DFT (LDA) predicts that a two-dimensional crystal of bulk Janus 3R-MoSSe (layer number N = 1) (remark: doubtful) has an electron affinity of 4.35 eV.
hybrid DFT (HSE06) gives the (0 0 1) face of monoclinic GeSiSn (C2/m, monoclinic) (H-passivated thin film, t = 10.6 Å) an electron affinity of 3.48 eV.
HSE06@PBE gives a two-dimensional crystal of ordered MgBr<sub>1.5</sub>Cl<sub>0.5</sub> an electron affinity of 2.77 eV.
DFT (LDA) predicts that a two-dimensional crystal of monoclinic ordered Hf<sub>0.75</sub>Ti<sub>0.25</sub>S<sub>2</sub> (P2/m, monoclinic) (layer number N = 1) has an electron affinity of 5.73 eV.
DFT (PBE) gives a two-dimensional crystal of GeSSe (remark: doubtful) an electron affinity of 5.92 eV.
DFT (r2SCAN) gives the (11-20) face of trigonal ordered Cd<sub>0.5</sub>Zn<sub>0.5</sub>Se (P3m1, trigonal) (film 6.2 angstroms in thickness) an electron affinity of 3.74 eV.
DFT (PBEsol) predicts that the (0 1 0) face of orthorhombic BC<sub>5</sub>Li (Amm2, orthorhombic) (film 7.6 angstroms in thickness) has an electron affinity of 4.74 eV.
PBE+D4 gives a two-dimensional crystal of monoclinic CdSbSe<sub>3</sub> (C2/m, monoclinic) (2L) (remark: doubtful: the cells may differ in a second way, such as a distortion that only some of them made, so their differences needn't come from the stated change) an electron affinity of 5.53 eV.
RPBE+D3(BJ) predicts that the (1 1 1) face of vacancy-ordered double perovskite Cl<sub>6</sub>Cs<sub>2</sub>Pb (Fm-3m, cubic) (film 6.3 angstroms in thickness) has an electron affinity of 5.21 eV.
HSEsol predicts that the (110) surface of InN (F-43m) (7.1 Å film) has an electron affinity of 4.73 eV. In the lab, InN (P63mc) shows an electron affinity of 5.7 eV.
DFT (PBE) predicts that the (0 1 0) face of monoclinic LaO<sub>3</sub>Y (P2<sub>1</sub>/m, monoclinic) (film 7.6 angstroms in thickness) has an electron affinity of 1.38 eV.
DFT (PBE) gives a two-dimensional crystal of 3R-S<sub>2</sub>W (4L) (remark: doubtful) an electron affinity of 3.90 eV.